Computed values

r2SCAN run on orthorhombic Sr3MgPd3 in Cmcm finished: Debye temperature from elastic constants = 222.5 K
rVV10 run on monoclinic SnPt2O6 in C2/m (remark: without LO-TO splitting) finished: highest-frequency Γ mode without LO–TO splitting = 549 cm⁻¹
PET-OMat-S (machine-learned potential) run on rhombohedral LiAgPbMnCl6 in R3 finished: atomic volume = 25.7 Å^3/atom
PBEsol run on Ru7Co3 in P-6m2 finished: DOS within ~0.4 eV of EF = 1.010 states/eV per atom, spin polarization near EF = -4.70 %, maximum local spin moment = 1.186 Bohr magnetons
r2SCAN run on tetragonal YZrN2 (110) surface in P4/mmm, film thickness 4.7 Å finished: E_surf = 1.31 J m-2
r2SCAN run on cubic Sr2PdAg (110) surface in Fm-3m, film thickness 7.9 Å finished: work function φ = 2.63 eV
r²SCAN+D3(BJ) run on monoclinic Zr2TiS3Se3 in Cm, 2D form, layer number N = 1 finished: ΔHf = -1.52 eV atom⁻¹
r²SCAN+D3(BJ)-ATM run on monoclinic In8Te2Se3S3 in Cm finished: calculated direct band gap = 0.848 eV